Simulation summary

Task: estimate the rev-vdW-DF2 result for HCHO on Ru(0001) precovered with C6H10 (2,3-dimethylbutadiene) at 1.3 per nm² (1.59 nm² cell, dmbd: 2,3-dimethylbutadiene).
Answer: shortest bond from adsorbate C to surface Ru 2.13 Å, shortest bond from adsorbate O to surface Ru 2.15 Å, C-H bond length within the adsorbate 1.10 Å and C-O bond length within the adsorbate 1.42 Å